First-principles data

Within r²SCAN, monoclinic K1 Na2 Rb1 Te4 Zr1 (#3) is found to have a volume of 43.0 Å³ per atom.
tetragonal Ba1 In2 Te4 (#125) was studied in PBEsol, where its lowest optical phonon at the zone centre (negative if imaginary) equals 29.32 cm⁻¹.
Within PBEsol, Th3P4-type Hf₃N₄ is found to have a lowest optical phonon at the zone centre (negative if imaginary) of 102.7 cm⁻¹, a mean lattice thermal conductivity at 300 K of 10.76 W/(m K) and a mean lattice thermal conductivity at 300 K with a single isotope of each element of 10.85 W/(m K).
Within HSE06, tetragonal Ag2 Mg1 Se4 Sn1 (#111) (+3% uniaxial deformation along [001], cell otherwise fixed) is found to have a theoretical band gap of 0.96 eV.